Computed values

compound; system; theory; remark; result
CH₃I(ads) → CH₃(ads) + I(ads) on Al-terminated Al₃Ta(110); -; rev-vdW-DF2; -; "r(C···I) of the scissile bond in the transition structure 2.63 Å; imaginary frequency of the transition state (magnitude, rigid slab) 325 cm-1; net adsorbate charge at the transition state from Bader analysis -0.47 e; zero-point energy correction to the forward activation energy -0.06 eV"
V adatom on Al/V-terminated D022 Al3V(112); unreconstructed surface; DFT (PBEsol); "not checked against measurements; its lowest form is V on Al's site plus Al adatom; uses lower magnetic states in which it wasn't relaxed; this ideal face wouldn't be stable in equilibrium"; 300 °C effective formation energy referred to the bulk crystal at stoichiometry 1.67 eV
amorphous mixed oxide of indium, gallium and zinc in the atomic proportions 4:2:3; O atom (bonded to 1 In, 1 Ga and 1 Zn at 1.83 to 2.21 Å) (the lower in coupling of 2 such), quenched structure 3, no defects; DFT (r2SCAN); "such values missed their lab check; a learned potential made the glass"; "¹⁷O C_Q 2.39 MHz; asymmetry parameter η of the electric field gradient tensor 0.47"
cubic aluminium antimonide; Ru on the Al site; G₀W₀@r²SCAN + r²SCAN+rVV10 relaxation energies; "spin-orbit coupling matters here, and is left out; less sure for a partly filled d or f shell; a charge may not be stable; not converged with the cell's size; not checked against measurements"; ε(0/-1) − E_v 1.38 eV
elementary step CHCHC(CCH)CHC* + * → CHCC(CH)CHC* + CH* on Ru(10-15); -; rev-vdW-DF2; this method missed its lab check; activation energy (E_a) relative to the adsorbed reactant state 1.15 eV
neutral As atom interacting with a neutral I atom in vacuum; lowest-energy electronic solution found, classical scattering integral over the repulsive part of the pair potential, I impact on As at rest, energy as E_lab; scalar-relativistic r²SCAN; not checked against measurements; "S_n at 269 eV 634 eV Å²; S_n at 808 eV 1180 eV Å²; S_n at 2694 eV 2180 eV Å²; S_n at 8081 eV 3410 eV Å²"
Cl⁻ formation from gas-phase AlCl(OSiH₃)⁻ by neutral loss of Al(OSiH₃); -; ωB97M-V//ωB97X-D3(BJ); not checked against measurements; E_diss at 0 K 1.47 eV
wurtzite AlN co-doped with Mg (16.7% of cation sites) and Si (16.7% of cation sites); (0001) film, ε_xx = ε_yy = -1%, single SQS cell (Al₃₂Mg₈Si₈N₄₈), single ferroelectric domain; DFT (LDA); not checked against measurements; "piezoelectric coefficient e33 1.39 C m⁻²; piezoelectric coefficient e31 -0.70 C m⁻²; piezoelectric coefficient e15 -0.43 C m⁻²; effective e31 of a clamped film -1.13 C m⁻²"